amorphous HfO$_{2}$ surface bearing 6.7 OH groups per nm², reaction O-H* + HfCp(NMe2)3 → O-Hf(C5H5)(NMe2)2* + HNMe2 (HfCp(NMe2)3 = (cyclopentadienyl)tris(dimethylamido)hafnium) at a full inhibitor layer of butylamine (bound by BuNH2 + OH* → C4H10N* + H2O; 4.2 per nm²), surface cell area 1.19 nm² by ωB97M-V//r2SCAN+rVV10 (remark: not checked against measurements; a surface atom is drawn up, over an unknown barrier; one patch of a glass that a learned potential made; the separated products may be too high) => energy of the separated products relative to the separated reactants 1.58 eV
the reaction IrCp(CO)2* → IrCp(CO)* + CO* on Al/Ir-terminated IrAl(110) by optB88-vdW//rev-vdW-DF2 (remark: this method puts whole depositions too far uphill) => energy of reaction with all species adsorbed separately -0.64 eV